Calculated properties

r2SCAN meta-GGA run on O vacancy near the interface between amorphous Al2O3 and bixbyite In2O3(001), Al2O3 on top, 3-coordinated site (all Al) in amorphous Al2O3, 5.1 Å away from interface 2 (remark: one site in one model; one charge is only metastable; a nearby site is lower; a lower state of another sort isn't counted; the defect moves or rebonds away from this site; a lower structure may be missing; the same calculation in HSE06 missed its lab check) finished: ε(+2/+1) − E_VBM of bixbyite In2O3 = 3.72 eV, ε(+2/0) − E_VBM of bixbyite In2O3 = 3.35 eV